DFT results

| formula | theory | maximum directional lattice thermal conductivity at 300 K from the Boltzmann transport equation with r2SCAN [W m⁻¹ K⁻¹] |
|---|---|---|
| clinopyroxene ZnSiO₃ | r2SCAN meta-GGA | 5.69 |